Crystal & System & Functional & Remark & Infrared intensity (per cell, field normal to the surface) [km/mol] \\
\hline
clean, 2×1-reconstructed (001) face of silicon & band of the Si-Si stretch of SiH2 bonded to C and Si (mixed with the motion of the slab's own bonds; one mode per cell) at the reacting site after the step SiH3CH3(g) → SiH2CH3* + H* (at the two atoms of one dimer (bare Si and bare Si)), 2.4 nm² cell & r2SCAN+rVV10 & not checked against measurements; this method's intensities are noisy on Si and Ge, and weak ones by twofold or more; the product may have lower forms & 0.7 \\